Simulation summary

Formula; Case; Functional; Remark; Result
a-InGaZnO (In:Ga:Zn = 1:3:6); "O atom (bonded to 2 In and 1 Zn; 2.59 Å from the defect) at an O vacancy with one H 2.4 Å away (charge -1; as H on metal; the missing O was bonded to 2 In, 1 Ga and 1 Zn; the metals nearest to the vacant site are In at 1.7 Å, Ga at 1.9 Å, Zn at 2.3 Å, In at 2.6 Å and Zn at 3.4 Å)"; LAK on r2SCAN geometries; "such values missed their lab check; a learned potential made the glass; it may ionize in a larger cell; metals trap two of the electrons, and in HSE06 such forms are almost never as stable as charge +1"; quadrupole coupling C_Q of ¹⁷O 3.84 MHz
a-InGaZnO (In:Ga:Zn = 3:1:1); O atom (bonded to 2 In and 2 Zn at 1.91 to 2.24 Å), pristine structure from quench run 8; LAK on r2SCAN geometries; "such values missed their lab check; a learned potential made the glass"; quadrupole coupling C_Q of ¹⁷O 2.16 MHz
amorphous indium gallium oxide with an atomic In:Ga ratio of 3:1; "O atom (bonded to 3 In and 1 Ga; 3.32 Å from the defect) at interstitial H (charge -1; as H on metal; nearest metals Ga at 1.7 Å, In at 2.0 Å, Ga at 2.6 Å, In at 3.6 Å and Ga at 3.7 Å)"; DFT (r2SCAN); "such values missed their lab check; a learned potential made the glass; usually not the lowest form at this charge"; "quadrupole coupling C_Q of ¹⁷O -2.79 MHz; field-gradient asymmetry η 0.72"
a-InGaZnO (In:Ga:Zn = 1:4:1); "O atom (bonded to 1 In and 2 Ga; 2.98 Å from the defect) at interstitial H (charge -1; as H on metal; nearest metals Ga at 1.6 Å, Ga at 1.8 Å, Zn at 2.8 Å, Ga at 3.1 Å and In at 3.2 Å)"; DFT (r2SCAN); "such values missed their lab check; a learned potential made the glass; usually not the lowest form at this charge"; "quadrupole coupling C_Q of ¹⁷O 5.17 MHz; field-gradient asymmetry η 0.69"